We ran rev-vdW-DF2 on the neutral v_Cl defect in rhenium nitride tetrachloride (I4, no. 79) (24-atom cell) (remark: doubtful: the moment doesn't fit the electron count, so bands are partly filled on this k-mesh) and found that its cell spin magnetic moment is 0.776 μB and its largest local magnetic moment (spin contribution) is 0.264 μB.
We ran PBEsol on the Mo_Ta defect in ordered LiTa0.5Nb0.5O3 (R3, no. 146) (1 in 4) (remark: doubtful) and found that its largest local magnetic moment (spin contribution) is 0.615 μB.
We ran PBE on the VNbC2(10-10) surface (R-3m, no. 166) (3.5 Å film) and found that its density of states within about 0.2 eV of the Fermi energy is 0.583 states/eV per atom.
We ran r2SCAN+D4 on the Se_Te defect in mercuric telluride (P3221, no. 154) (1 in 12) (remark: doubtful: it includes the strain energy of another functional's geometry) and found that its substitution energy E_sub is -0.13 eV.